Computed values

Calculations on an I atom (bonded to Ti, and to Ru of the surface) of intact adsorbed TiI4 on bare (110) face of RuAl (1.00 nm⁻² coverage) with r²SCAN+rVV10 (remark: partly dissociated, with a bond stretched by over 18%; at best metastable, as a reacted form is lower) yield a r(I-Ti) of 2.77 Å, an adsorbate–surface I–Ru bond length of 2.73 Å and a height relative to the topmost heavy atom of the surface before adsorption of 2.9 Å. With r²SCAN+rVV10, we obtain for an I atom (bonded to Ti; one of 2 alike) of intact adsorbed TiI4 on amorphous SiO2 with 4.1 OH per nm² (coverage 0.69 per nm²) (remark: one small patch, and a learned potential made the glass; the surface is metastable, as it has a lower form) a r(I-Ti) of 2.72 Å and a height relative to the topmost heavy atom of the surface before adsorption of -0.9 Å.